Computed values

[GGA-PBE] Ge1 Si2 Sn1 (P3m1), -2% (0001) biaxial strain: frequency of the lowest Γ-point optical mode (negative values denote imaginary frequencies) = 56.32 cm-1
[GGA-PBE] Cd1 Mg1 O4 Zn2 (Amm2), uniaxial strain ∥ [010]: -0.75%: frequency of the lowest Γ-point optical mode (negative values denote imaginary frequencies) = 52.45 cm-1
[LDA] tetragonal InTe: frequency of the lowest Γ-point optical mode (negative values denote imaginary frequencies) = 17.33 cm-1
[PET-OMAD-S (machine-learned potential)] Nb2 S10 Ta1 V1 (Cm): frequency of the lowest Γ-point optical mode (negative values denote imaginary frequencies) = -101.3 cm-1
[PET-MAD-S 1.6 (machine-learned potential)] Ti3AlN (Pm-3m): frequency of the lowest Γ-point optical mode (negative values denote imaginary frequencies) = 219.9 cm-1
[GGA-PBE] Hg1 Se2 Zn1 (P3m1): frequency of the lowest Γ-point optical mode (negative values denote imaginary frequencies) = 30.60 cm-1
[PET-OMat-S (machine-learned potential)] tetragonal TiH2, -0.5% (110) biaxial strain: frequency of the lowest Γ-point optical mode (negative values denote imaginary frequencies) = 1074 cm-1
[SevenNet-l3i5 (machine-learned potential)] Li3VTe3S (R3m): frequency of the lowest Γ-point optical mode (negative values denote imaginary frequencies) = 12.31 cm-1
[PET-OMat-S+D3(BJ) (machine-learned potential)] Fe1 N1 Na1 (P63mc): frequency of the lowest Γ-point optical mode (negative values denote imaginary frequencies) = 54.78 cm-1
[GGA-PBEsol] Mg2 O3 Zn1 (I4/mmm), +0.75% (001) biaxial strain: frequency of the lowest Γ-point optical mode (negative values denote imaginary frequencies) = 156.8 cm-1, orientationally averaged electronic relative permittivity εr,∞ = 3.857, direction-averaged n(0) = 1.964, Δn (ne − no) = -0.036
[CHGNet 0.3.0+D3(BJ) (machine-learned potential)] MoSSe (P-6m2), -0.8% uniaxial strain along [1-100]: frequency of the lowest Γ-point optical mode (negative values denote imaginary frequencies) = 20.39 cm-1
[r²SCAN] In2GaAlAs4 (Cm), on the lattice of In2GaAlP4: frequency of the lowest Γ-point optical mode (negative values denote imaginary frequencies) = 35.85 cm-1, orientationally averaged electronic relative permittivity εr,∞ = 9.931, direction-averaged n(0) = 3.151
[GGA-PBEsol] CdZnO2 (R3m), -1% biaxial strain in the (0001) plane: frequency of the lowest Γ-point optical mode (negative values denote imaginary frequencies) = 52.23 cm-1
[PET-OMat-S (machine-learned potential)] Cl1 Na2 P1 Rb2 (R-3m): frequency of the lowest Γ-point optical mode (negative values denote imaginary frequencies) = -73.41 cm-1
[GGA-PBEsol] cubic SrSnO3 (Pm-3m): frequency of the lowest Γ-point optical mode (negative values denote imaginary frequencies) = 60.67 cm-1
[PET-OMat-S (machine-learned potential)] Ru3Co6Cu5 (P3m1): frequency of the lowest Γ-point optical mode (negative values denote imaginary frequencies) = 27.06 cm-1